Computed values

| formula | system | method | remark | result |
|---|---|---|---|---|
| gaseous WO2(OtBu)2 | name: bis(tert-butoxo)dioxotungsten | r2SCAN-D4//ωB97X-D3(BJ) | not checked against measurements | vertical ionization energy 9.53 eV; adiabatic ionization energy 9.35 eV; adiabatic electron affinity 0.60 eV; anion vertical detachment energy 1.68 eV |
| gaseous BCl2(NiPr2) | name: dichloro(diisopropylamino)borane | PBE0-D3(BJ)//ωB97X-D3(BJ) | - | vertical ionization energy 8.97 eV |
| gaseous RuOBr4 | name: tetrabromooxoruthenium | B2GP-PLYP-D3(BJ)//ωB97X-D3(BJ) | not checked against measurements; this method's vertical and adiabatic electronic energies are in an impossible order, so at least one is poor | vertical ionization energy 9.41 eV; adiabatic ionization energy (the cation is rearranged) 9.79 eV |
| gaseous TeMe(OtBu) | name: (tert-butoxo)(methyl)tellurium | ωB97M-V//ωB97X-D3(BJ) | not checked against measurements | vertical ionization energy 7.79 eV; adiabatic ionization energy 7.47 eV; adiabatic electron affinity 0.54 eV; anion vertical detachment energy 1.71 eV |
| gaseous V(NtBu)I3 | name: (tert-butylimido)triiodovanadium | B2GP-PLYP-D3(BJ)//ωB97X-D3(BJ) | not checked against measurements; includes a large, rough spin-orbit shift; spin-contaminated | vertical ionization energy 8.67 eV |
| gaseous Ga(OH)(Me-amd)2 | name: bis(N,N'-dimethylacetamidinato)(hydroxo)gallium | r2SCAN-D4//ωB97X-D3(BJ) | not checked against measurements | vertical ionization energy 6.88 eV; adiabatic ionization energy 6.80 eV |
| gaseous AsH2(hmds) | name: (bis(trimethylsilyl)amino)arsine | B2GP-PLYP-D3(BJ)//ωB97X-D3(BJ) | not checked against measurements | vertical ionization energy 8.65 eV; adiabatic ionization energy 7.75 eV; adiabatic electron affinity (the anion is in loosely held pieces) 0.08 eV; anion vertical detachment energy (the anion is in loosely held pieces) 2.02 eV |
| gaseous LaCl3(CO) | name: carbonyltrichlorolanthanum | r2SCAN-D4//ωB97X-D3(BJ) | not checked against measurements | vertical ionization energy 10.17 eV; adiabatic ionization energy 9.76 eV; vertical electron affinity 1.02 eV; adiabatic electron affinity 2.00 eV; anion vertical detachment energy 2.70 eV |
| gaseous CoFCl(tmeda) | name: chlorofluoro(tetramethylethylenediamine)cobalt | ωB97M-V//ωB97X-D3(BJ) | not checked against measurements | vertical ionization energy 8.03 eV; adiabatic ionization energy 7.70 eV; adiabatic electron affinity (the anion is in loosely held pieces) 0.31 eV; anion vertical detachment energy (the anion is in loosely held pieces) 2.59 eV |
| gaseous TaCl4(NH2) | name: amidotetrachlorotantalum | CCSD(T)//ωB97X-D3(BJ) | not checked against measurements | vertical ionization energy 10.73 eV; adiabatic ionization energy 9.53 eV; vertical electron affinity 1.92 eV; adiabatic electron affinity 2.20 eV; anion vertical detachment energy 2.44 eV |
| gaseous CuF(hfac) | name: fluoro(hexafluoroacetylacetonato)copper | PBE0-D3(BJ)//ωB97X-D3(BJ) | not checked against measurements | vertical ionization energy 10.48 eV; adiabatic electron affinity 2.94 eV |
| gaseous VCl3(OSiMe3) | name: trichloro(trimethylsiloxo)vanadium | ωB97M-V//ωB97X-D3(BJ) | not checked against measurements; far from the other functionals | vertical ionization energy 9.02 eV; anion vertical detachment energy 4.23 eV |
| gaseous PdF(acac) | name: (acetylacetonato)fluoropalladium | r2SCAN-D4//ωB97X-D3(BJ) | not checked against measurements | vertical ionization energy 8.48 eV; adiabatic ionization energy 8.51 eV; vertical electron affinity 1.57 eV; adiabatic electron affinity 1.98 eV; anion vertical detachment energy 2.70 eV |
| gaseous Sc(NH2)(NEtMe)2 | name: amidobis(ethylmethylamido)scandium | r2SCAN-D4//ωB97X-D3(BJ) | not checked against measurements | vertical ionization energy 6.93 eV; adiabatic ionization energy (the cation is rearranged) 6.55 eV; adiabatic electron affinity 0.32 eV; anion vertical detachment energy 0.52 eV |
| gaseous PCl2(NiPr2) | name: dichloro(diisopropylamino)phosphine | PBE0-D3(BJ)//ωB97X-D3(BJ) | not checked against measurements | vertical ionization energy 8.64 eV; adiabatic electron affinity 0.86 eV; anion vertical detachment energy 3.20 eV |
| gaseous IrCp(CO)(thf) | name: carbonyl(cyclopentadienyl)(tetrahydrofuran)iridium | B2GP-PLYP-D3(BJ)//ωB97X-D3(BJ) | not checked against measurements | vertical ionization energy 6.17 eV; adiabatic ionization energy 5.96 eV; adiabatic electron affinity (the anion is in loosely held pieces) 0.82 eV; anion vertical detachment energy (the anion is in loosely held pieces) 2.25 eV |